Computed values

Ca2Sn3O8 (C2/m)
functional: r2SCAN
frequency of the most intense Raman mode: 629 1/cm
area percentage of the strongest Raman peak: 37
Raman efficiency dS/dΩ of the most intense line: 89 ×10⁻⁹ per cm per sr
summed Raman efficiency ΣS_i (all peaks): 240 ×10⁻⁹ per cm per sr
orientationally averaged clamped-ion permittivity: 3.44

potassium tellurate(IV) (K2TeO3) (P-3, No. 147)
functional: r2SCAN
rms atomic displacement of potassium per Cartesian direction at 0 K: 0.063 Å
rms atomic displacement of tellurium per Cartesian direction at 0 K: 0.041 Å
rms atomic displacement of oxygen per Cartesian direction at 0 K: 0.076 Å

Fe3C-type Pd3Si, T = 600 K
functional: r2SCAN
phonon frequency at which cumulative κ_lat reaches 50% of the total: 53 1/cm
phonon frequency at which cumulative κ_lat reaches 90% of the total: 139 1/cm

Sr4MnF10 (I4/m, No. 87)
functional: r2SCAN+U and HSE06
ν of the strongest IR band: 210 1/cm
integrated molar absorption coefficient of the strongest IR band: 1256 km/mol
summed IR intensity ΣI_IR: 3324 km/mol
highest polar LO phonon frequency: 402 1/cm

SrNiSi2O6 (C2/c, No. 15), T = 600 K
functional: r2SCAN+U
phonon frequency at which cumulative κ_lat reaches 50% of the total: 86 1/cm
phonon frequency at which cumulative κ_lat reaches 90% of the total: 446 1/cm

Ti3Sn7O20 (Cmmm, No. 65), hole transport
functional: r2SCAN with spin–orbit coupling
600 K Seebeck coefficient when doped to 1e+18 carriers per cubic centimeter: 643 μV/K
600 K Seebeck coefficient when doped to 1e+19 carriers per cubic centimeter: 446 μV/K
600 K Seebeck coefficient when doped to 1e+20 carriers per cubic centimeter: 253 μV/K
600 K Seebeck coefficient when doped to 1e+21 carriers per cubic centimeter: 95 μV/K

Ba2Y2O5 (C2/m)
functional: r2SCAN
distance between the nearest yttrium and oxygen atoms: 2.21 Å
distance between the nearest barium and oxygen atoms: 2.66 Å

neodymium aluminium borate (NdAl3(BO3)4) (C2/c, No. 15)
functional: r2SCAN
rms displacement of B along the a axis at 298 K: 0.065 Å
u_rms(B) along b at 298 K: 0.059 Å
rms displacement of B along c at 298 K: 0.068 Å
rms displacement of O along the a axis at 298 K: 0.074 Å
u_rms(O) along b at 298 K: 0.068 Å
rms displacement of O along c at 298 K: 0.077 Å

lead(II) formate (C2H2O4Pb) (P212121, No. 19)
functional: r2SCAN+rVV10 and r2SCAN
remark: signs depend on the cell's orientation
piezoelectric coefficient e14: -0.10 C m⁻²
piezoelectric coefficient e25: 0.09 C m⁻²
piezoelectric coefficient e36: -0.33 C m⁻²

Mg2ScWO6 (P1)
functional: r2SCAN+U
constant-volume specific heat capacity at 298 K: 0.501 J/g·K

PbZrS3 (Pnma)
functional: r2SCAN
phonon cutoff frequency: 339 1/cm
frequency of the uppermost LO branch as q → 0: 339 1/cm
mean phonon frequency: 180 1/cm
Debye temperature ΘD based on the mean phonon frequency ⟨ω⟩: 345 K
width of the widest forbidden frequency range between phonon bands: 0 1/cm
zero-point vibrational energy: 33.4 meV atom⁻¹

CsTbZnSe3 (Cmcm)
functional: r2SCAN and r2SCAN+rVV10
static dielectric constant ε0: 11